Simulation summary

Compound & Symmetry & Case & Functional & Net spin moment of the cell [μB] & Largest spin moment on one atom [μB] \\
\hline
2H-NiBaO3 & P63/mmc & Sb-for-Ni substitution, site fraction 1/12 & r²SCAN+rVV10 & 1 & 0.475 \\